Q: What does HISS + one-dimensional multiphonon theory with HSE06 coupling give for O-site N (N(O)) in polar orthorhombic HfO2 in Pca2_1 (O site surrounded by 3 Hf atoms averaging 2.10 Å away, m_tot(q = +2) = 1 μB, m_tot(q = +1) = 0 μB, q = +2 not in its ground-state configuration) (remark: other routes probably dominate; such values missed their lab check badly, and real capture can be far faster)?
A: The hole capture cross-section σ_p at 300 K via direct multiphonon emission, defect charge q = +1 before capture is 2.3e-19 cm².

Task: estimate the PBEsol ΔSCF on r2SCAN+rVV10 geometries result for a surface Ga atom (bonded to 3 O, and to Br of the adsorbate; 0.1 Å below the adsorbate-free surface's top heavy atom; Ga-O 1.81 to 1.87 Å, Ga-adsorbate Br 2.41 Å) beside reacted HBr (split into Br (on Ga) and H (on O)) on adsorbate-free β-Ga2O3(010) (θ = 0.73 nm⁻²) (remark: its lab check passed, but had no case like this; the surface is metastable, as it has a lower form; other products may be lower).
Answer: Ga 2p3/2 CLS relative to the substrate component 0.90 eV

Q: What does DFT (r2SCAN) give for an O atom (bonded to 4 Zn; 3.13 Å from the defect) at an O vacancy (charge 0; the missing O was bonded to 2 In and 2 Zn; nearest metals In at 1.6 Å, In at 1.9 Å, Zn at 2.3 Å, Zn at 2.7 Å and Zn at 2.9 Å) in amorphous 5:1:6 indium-gallium-zinc oxide (remark: such values missed their lab check; a learned potential made the glass)?
A: The C_Q(¹⁷O) is 1.75 MHz and the asymmetry parameter of the nuclear quadrupole interaction is 0.35.

Q: What does r2SCAN+rVV10 give for the band of the umbrella of CH3 bonded to three Ru (one mode per cell) at the reacting site after the step SiMe3* → SiMe2* + Me* (earlier: SiMe3(NMe2) dissociates at its bond to NMe2) on Ru(0001) with no preadsorbed species (cell area 1.0 nm²) (remark: such values missed their lab check in r2SCAN+rVV10; the product may have lower forms)?
A: The vibrational frequency in the harmonic approximation is 1172 cm⁻¹ and the harmonic frequency of the deuterated isotopologue (D replacing H) is 882 cm⁻¹.

Q: What does optB88-vdW//rev-vdW-DF2 give for the reaction Ir(hfac)(CO)2* → Ir(CO)2* + hfac* on Ir(111) precovered with 7.4 Si per nm² (1.61 nm² cell, hfac: hexafluoroacetylacetonate) (remark: the same calculation in rev-vdW-DF2 missed its lab check on clean surfaces' barriers; only an estimate, as no saddle converged)?
A: The energy of the activated complex relative to the reactant in the gas phase is -1.88 eV.

Task: estimate the binary-encounter-Bethe (BEB) theory on G0W0 levels//ωB97X-D3(BJ) result for gaseous NbCl5 (name: niobium pentachloride) (remark: not checked against measurements).
Answer: electron-impact ionisation rate coefficient for Maxwellian electrons at kT = 2 eV 3.6e-16 m³/s, electron-impact ionisation rate coefficient for Maxwellian electrons at kT = 3 eV 3.7e-15 m³/s, electron-impact ionisation rate coefficient for Maxwellian electrons at kT = 5 eV 2.7e-14 m³/s and electron-impact ionisation rate coefficient for Maxwellian electrons at kT = 10 eV 1.5e-13 m³/s

Task: estimate the RPBE//rev-vdW-DF2 result for the reaction cyclo[C(CH3)(NCH3)N(CH3)Si]* → SiC(CH3)(NCH3)2* on Ni(111) (remark: not checked against measurements; a bond is so stretched that an adsorbate may be little more than its pieces).
Answer: energy of reaction with all species adsorbed separately 1.27 eV

Task: estimate the RPBE//r2SCAN+rVV10 result for the reaction ZrCp(NMe2)3 → Zr(C5H5)(NMe2)2* + NMe2* (dissociative adsorption) on bare α-quartz SiO2(0001), closed by siloxane bridges (1.44 nm² cell) (remark: r2SCAN+rVV10 missed its lab check on barriers; may be largely strain; the saddle may be that of another motion).
Answer: activation energy from the adsorbed state 3.92 eV, ΔE_TS (vs. separated reactants) 4.36 eV and overall activation energy (maximum energy increase from any state to any later state) 4.36 eV